DFT results

Compound	System	Functional	Remark	Result
H:Si(001)-2×1	band of the Si-H stretch of SiH2 bonded to two Si (the higher in wavenumber of 2 such; one mode per cell) at the reacting site before the step H* + H* → H2(g) (with both atoms from the first of two neighbouring top atoms that aren't dimerised (SiH-H and GeH-H); each site atom also has an outer H), supercell cross-section 2.4 nm²	r2SCAN+rVV10	-	mean bond distance of the stretching bonds 1.486 Å; Cartesian harmonic force constant k coupling the two atoms along their bond 16.4 eV/Å²
NH2/NH-terminated β-Si3N4(0001) (6.0 NH2 nm⁻², 6.0 NH nm⁻²)	band of the Si-N stretch of NH2 bonded to Si (mixed with the motion of the slab's own bonds; 3 modes per cell) at the reacting site before the step N-H* + Hf(OMe)4 → N-Hf(OMe)3* + MeOH, supercell cross-section 1.5 nm²	GGA-PBEsol	-	mean bond distance of the stretching bonds 1.732 Å
hydroxylated monoclinic HfO2(-111) with terminal and bridging OH densities of 2.3 and 2.3 nm⁻² respectively	band of the O-H stretch of OH bonded to Hf (one mode per cell) at the reacting site before the step O-H* + SiMe2(NMe2)2 → O-SiMe2(NMe2)* + HNMe2, supercell cross-section 1.3 nm²	rev-vdW-DF2	-	mean bond distance of the stretching bonds 0.972 Å
SiO2(101) (α-cristobalite, 4.9 single silanols/nm²)	band of the O-H stretch of OH bonded to Hf and Si (one mode per cell) at the reacting site after the step O-H* + Hf(OMe)4 → O-Hf(OMe)3* + MeOH, supercell cross-section 1.6 nm²	r2SCAN+rVV10	the product may have lower forms	mean bond distance of the stretching bonds 0.970 Å; Cartesian harmonic force constant k coupling the two atoms along their bond 45.9 eV/Å²